Computed values

According to r2SCAN+rVV10, Sb_Ge in Sc3GeTe2 in C2/c, no. 15 (1-in-6 replacement) has a substitution energy of -0.19 eV.

According to HSE06, the ZrSi2-type HfGe2(110) surface (14.7-Å-thick slab) (remark: doubtful: it includes the strain energy of another functional's geometry) has a surface energy of 1.60 J/m2.

According to optB86b-vdW, a (010)-oriented surface of PtAgO2 (platinum silver oxide) in C2/m, no. 12 (7.7-Å-thick slab) (remark: doubtful: it includes the strain energy of another functional's geometry) has a surface energy of 1.84 J/m2.

According to HSE06, a (010)-oriented surface of BaMnF4 (barium manganese fluoride) in Cmc21, no. 36 (22.6-Å-thick slab) (remark: not the ground state) has a surface energy of 0.32 J/m2.

At the rev-vdW-DF2 level, neutral Zn_Au (5-fold site) in intermetallic Ca3Au4Zn7 in P-1, no. 2 (28 atoms/cell) shows a density of states within about 0.4 eV of the Fermi level of 0.412 states/eV per atom.

At the SOGGA level, the ordered In0.5Al0.5Sb(100) surface in P-4m2, no. 115 (20.2-Å-thick slab) shows a calculated band gap of 0.56 eV.

According to PBEsol, Pt substituting for Au (next to 9 Au and 3 Zn) in Au3Zn in R-3m (3.7% Pt) has a density of states within about 0.4 eV of the Fermi level of 0.292 states/eV per atom.

At the HSE06 level, the intermetallic MnCuGa(11-20) surface in P-6m2, no. 187 (6.1-Å-thick slab) shows a calculated band gap of 0.00 eV.